First-principles data

r2SCAN+rVV10 gives InSe₃YZn (Cmcm) a nearest-neighbour bond length d(Zn–Se) of 2.43 Å, a nearest-neighbour bond length d(Y–Se) of 2.86 Å and a nearest-neighbour bond length d(In–Se) of 3.31 Å.
r2SCAN + SOC predicts that n-type conduction in Hg₃S₂Se (Cc) (remark: The undoped crystal's own electrons and holes change the coefficient by 10 μV/K or more up to 10¹⁸ per cm³ at 300 K, up to 10¹⁹ at 600 K and up to 10¹⁹ at 900 K, and the second set's often at heavier doping and lower temperature too. Those values hang on the overlap, and on giving electrons and holes the same relaxation time. r2SCAN can close a real gap) has a Seebeck coefficient S at T = 600 K and doping concentration 1e+18 cm⁻³ of -42 μV K⁻¹ and a Seebeck coefficient S at T = 600 K and doping concentration 1e+19 cm⁻³ of -69 μV K⁻¹.
r²SCAN predicts that O₆ScTeY (P3̄1c) (at 300 K) has a median mean free path (MFP) of heat-conducting phonons of 55 nm, a median heat-carrier speed of 3.3 km/s and a thermal-conductivity-weighted median phonon lifetime of 14 ps.
r²SCAN predicts that PScTa (Pnma) has an average on-site force constant of Sc of 142 N/m, an average on-site force constant of Ta of 284 N/m and an average on-site force constant of P of 181 N/m.
r²SCAN gives lanthanum calcium borate (CaLa₂B₁₀O₁₉) (C2) a nearest-neighbour bond length d(B–O) of 1.34 Å, a nearest-neighbour bond length d(La–O) of 2.27 Å and a nearest-neighbour bond length d(Ca–O) of 2.35 Å.
r2SCAN+rVV10 gives NaRb₃S₆Th₂ (C2/m) (at 600 K) a κL along a of 0.89 W/m·K, a b-direction phonon thermal conductivity kph of 0.79 W/m·K and a LTC along the c-axis of 0.85 W/m·K.
r2SCAN+rVV10 and r2SCAN predicts that AgAlSTe (Cc) has a Raman shift of the strongest line of 218 1/cm, an area % of the strongest Raman peak of 40, a Raman scattering efficiency of the most intense mode of 1100 ×10⁻⁹ per cm per sr, a Raman scattering efficiency dS/dΩ summed over all modes of 2700 ×10⁻⁹ per cm per sr and an average high-frequency dielectric constant ε∞ of 6.55.
HSE06 + SOC predicts that electrons in Ge2Sb2Se5 (P-3m1) has a Seebeck coefficient S at room temperature and doping concentration 1e+18 cm⁻³ of -291 μV K⁻¹, a Seebeck coefficient S at room temperature and doping concentration 1e+19 cm⁻³ of -131 μV K⁻¹ and a Seebeck coefficient S at room temperature and doping concentration 1e+20 cm⁻³ of -46 μV K⁻¹.
HSE06 predicts that the Mo 3d5/2 core level of Mo (Im-3m) has a binding energy below the Fermi energy of 227.05 eV.
r2SCAN+rVV10 predicts that Cu2Al2Te3Se (C2) (at 300 K) has a frequency ω at which the normalized cumulative κL of 100 nm grains reaches 50% of 48 1/cm and a frequency ω at which the normalized cumulative κL of 100 nm grains reaches 90% of 104 1/cm.
r²SCAN predicts that TaPd (P4/nmm) (at 600 K) has a phonon frequency below which 50% of the heat is carried of 98 1/cm and a phonon frequency below which 90% of the heat is carried of 154 1/cm.
r²SCAN gives iron trialuminide (FeAl₃) (P4₂/mnm) an average high-frequency dielectric constant ε∞ of 21.18.